With LDA, we obtain for B2 AlNi [Pm$\bar{3}$m] a DOS near E$_F$ (about ±0.2 eV) of 0.420 states/eV per atom and an avg. Fermi velocity v$_F$ of 7.359 10⁵ m/s.
Calculations on NbSn2S6 [P-3m1] (at 4 GPa) with rVV10 yield a DOS near E$_F$ (about ±0.2 eV) of 0.272 states/eV per atom.
Calculations on C$_2$TaW [P4/mmm] (-0.75% biaxial strain in the (001) plane) with PBEsol yield a DOS near E$_F$ (about ±0.2 eV) of 0.389 states/eV per atom, an avg. Fermi velocity v$_F$ of 8.452 10⁵ m/s and a half-trace of the in-plane stress tensor (compression negative) of -7.461 GPa.
With PBEsol, we obtain for rock-salt YSb [Fm-3m] a DOS near E$_F$ (about ±0.2 eV) of 0.149 states/eV per atom, a melting point of 2183 K and an avg. Fermi velocity v$_F$ of 7.388 10⁵ m/s. In the lab, YSb (Fm-3m) shows a melting point of 2310 °C, or 2583 K (cubic).